PBEsol+DMFT gives Mn$_{2}$Fe$_{2}$N in P4/mmm a largest long-lived d-shell local moment in the paramagnetic state of 3.082 μB and a maximum equal-time d-shell moment of 3.368 μB.
PBEsol+DMFT predicts that ZrMoSe3Te in P3m1 has a largest long-lived d-shell local moment in the paramagnetic state of 0.000 μB, a maximum equal-time d-shell moment of 1.794 μB and a m*/m$_{band}$ of 1.002.
PBEsol+DMFT predicts that Au2Ni2AsP in P4mm has a largest long-lived d-shell local moment in the paramagnetic state of 0.074 μB, a maximum equal-time d-shell moment of 0.993 μB and a m*/m$_{band}$ of 1.199.
PBEsol+DMFT predicts that ordered RuGa$_{0.5}$Al$_{0.5}$ in Fm$\bar{3}$m has a largest long-lived d-shell local moment in the paramagnetic state of 0.139 μB, a maximum equal-time d-shell moment of 1.437 μB and a m*/m$_{band}$ of 1.210.